Computed values

transition-state theory on optB88-vdW//r²SCAN+rVV10 predicts that the reaction Ti(NMe2)4 → Ti(NMe2)3* + NMe2* (with further changes of bonds; Ti(NMe2)4 = tetrakis(dimethylamido)titanium) on Cu2O(100) model of the Cu native oxide, with 5.6 bridging OH sites per nm² (at a gas pressure of 10 Pa, in a 1.43 nm² simulation cell) (remark: r2SCAN+rVV10 missed its lab check on sticking probabilities; with estimated vibrations) has a log10 of the rate constant from the adsorbed state in s⁻¹ at 250 °C of 3.1.

transition-state theory on ωB97M-V//r²SCAN+rVV10 gives the reaction [C5H7O2]* + Hf(OtBu)4 → OtBu* + [C5H7O2]Hf(OtBu)3* (Hf(OtBu)4 = tetrakis(tert-butoxo)hafnium) at a full inhibitor layer of acetylacetone (enol) (bound by Hacac + OH* → C5H7O2* + H2O; 3.3 per nm²), less one molecule per cell, on amorphous HfO2 with 6.7 OH per nm² (1.19 nm² cell, gas at 10 Pa) (remark: not checked against measurements; an unconfirmed saddle; crowded by its periodic images; one patch of a glass that a learned potential made; with estimated vibrations) a log10 of the rate constant from the adsorbed state in s⁻¹ at 250 °C of -8.6.

transition-state theory on rev-vdW-DF2//r²SCAN+rVV10 gives the reaction Si(nBu)(OH)3 → C4H11O3Si* + H* (by C-H scission; Si(nBu)(OH)3 = butyltrihydroxysilane) on pristine Ru(0001) (at a gas pressure of 10 Pa, in a 1.01 nm² simulation cell) (remark: this method missed its lab check on sticking probabilities; crowded by its periodic images; with estimated vibrations) a log10 of the rate constant from the adsorbed state in s⁻¹ at 250 °C of 8.8.

transition-state theory on optB88-vdW//r²SCAN+rVV10 gives the reaction [CH3O3S]* + HfCp(NMe2)3 → NMe2* + [CH3O3S]Hf(C5H5)(NMe2)2 (HfCp(NMe2)3 = (cyclopentadienyl)tris(dimethylamido)hafnium) at a full inhibitor layer of methanesulfonic acid (bound by MeSO3H + OH* → CH3SO3* + H2O; 3.4 per nm²), less one molecule per cell, on amorphous SiO2 with 4.1 OH per 100 Å² of surface (at a gas pressure of 10 Pa, in a 1.45 nm² simulation cell) (remark: not checked against measurements; one patch of a glass that a learned potential made; the slab has a lower form; with estimated vibrations) a log10 of the rate constant from the adsorbed state in s⁻¹ at 250 °C of 0.8.

transition-state theory on optB88-vdW//r²SCAN+rVV10 gives the reaction [C2H5O]* + Mo(PhEt)2 → [C2H5O]Mo(PhEt)* + PhEt (Mo(PhEt)2 = bis(ethylbenzene)molybdenum) at a full inhibitor layer of ethanol (bound by EtOH → C2H5O* + ½ H2; 6.7 per nm²) on clean TiN(100) surface (at a gas pressure of 10 Pa, in a 1.78 nm² simulation cell) (remark: not checked against measurements; from a constrained structure, not a true saddle; its electronic state is in doubt; with estimated vibrations) a log10 of the rate constant from the adsorbed state in s⁻¹ at 250 °C of -20.4.

transition-state theory on rev-vdW-DF2//r²SCAN+rVV10 gives the reaction MoCl5 → MoCl5* (between the inhibitors) at a full inhibitor layer of ethanol (bound by EtOH → C2H5O* + ½ H2; 6.7 per nm²) on pristine W(110) (at a gas pressure of 10 Pa, in a 1.48 nm² simulation cell) (remark: not checked against measurements; each molecule is taken to wait as the bound ion; from a constrained structure, not a true saddle; the adsorbed precursor is ionized, so this holds only at about one per cell; the inhibitors move aside, over an unknown barrier; the top may be a constrained point on the way into the layer; with estimated vibrations) a log10 of the rate constant from the adsorbed state in s⁻¹ at 400 °C of -2.1.

transition-state theory on rev-vdW-DF2//r²SCAN+rVV10 predicts that the reaction MoOF4 → MoOF3* + F* (opening one of the surface's Si-N bonds) on amorphous Si3N4 with 4.3 NH2 and 4.3 NH per nm² (1.16 nm² cell, gas at 10 Pa) (remark: this method missed its lab check on sticking probabilities; an electron probably moves on adsorption; its edge-sharing tetrahedra may be unusually reactive; one patch of a glass that a learned potential made; the slab has a lower form) has a log10 of the rate constant from the adsorbed state in s⁻¹ at 250 °C of 6.4.

transition-state theory on HSE06-D3(BJ)//r²SCAN+rVV10 predicts that the reaction O-H* + Hf(NMe2)4 → O-Hf(NMe2)3* + HNMe2 (Hf(NMe2)4 = tetrakis(dimethylamido)hafnium) at a full inhibitor layer of aniline (bound by aniline + OH* → C6H6N* + H2O; 4.5 per nm²), less one molecule per cell, on amorphous Al2O3 with 7.2 OH per 100 Å² of surface (at a gas pressure of 10 Pa, in a 1.11 nm² simulation cell) (remark: not checked against measurements; from a constrained structure, not a true saddle; one patch of a glass that a learned potential made; the slab has a lower form; with estimated vibrations) has a log10 of the rate constant from the adsorbed state in s⁻¹ at 250 °C of -35.0.

transition-state theory on HSE06-D3(BJ)//r²SCAN+rVV10 predicts that the reaction SiCl4 → SiCl3* + Cl* (opening one of the surface's Si-Si bonds) on H-terminated Si(100)-(2×1), one H per surface dimer atom (at a gas pressure of 10 Pa, in a 1.18 nm² simulation cell) (remark: r2SCAN+rVV10 missed its lab check on sticking probabilities; other bonds change too; with estimated vibrations) has a log10 of the rate constant from the adsorbed state in s⁻¹ at 250 °C of -7.9.

transition-state theory on rev-vdW-DF2//r²SCAN+rVV10 predicts that the reaction [C5H7O2]* + Ru(tmm)(CO)3 → [C5H7O2]Ru(tmm)(CO)2* + CO (Ru(tmm)(CO)3 = tricarbonyl(trimethylenemethane)ruthenium) at a full inhibitor layer of acetylacetone (enol) (bound by Hacac + OH* → C5H7O2* + H2O; 3.0 per nm²) on hydroxylated m-ZrO2(-111) with 4.5 bridging OH/nm² (at a gas pressure of 10 Pa, in a 1.33 nm² simulation cell) (remark: not checked against measurements; from a constrained structure, not a true saddle; with estimated vibrations) has a log10 of the rate constant from the adsorbed state in s⁻¹ at 250 °C of -36.1.

transition-state theory on rev-vdW-DF2//r²SCAN+rVV10 predicts that the reaction O-H* + MoO2Cl2 → O-MoO2Cl* + HCl at a full inhibitor layer of butanethiol (bound by BuSH + OH* → C4H9S* + H2O; 2.7 per nm²), less one molecule per cell, on amorphous TiO2 with 4.1 OH per 100 Å² of surface (at a gas pressure of 10 Pa, in a 1.46 nm² simulation cell) (remark: not checked against measurements; one patch of a glass that a learned potential made; with estimated vibrations) has a log10 of the rate constant from the adsorbed state in s⁻¹ at 400 °C of 4.9.

transition-state theory on optB88-vdW//r²SCAN+rVV10 gives the reaction SiMe3Cl → C3H8ClSi* + H* (by C-H scission; SiMe3Cl = chlorotrimethylsilane) on bare Mo(110) (1.12 nm² cell, gas at 10 Pa) (remark: r2SCAN+rVV10 missed its lab check on sticking probabilities; with estimated vibrations) a log10 of the rate constant from the adsorbed state in s⁻¹ at 250 °C of 7.0.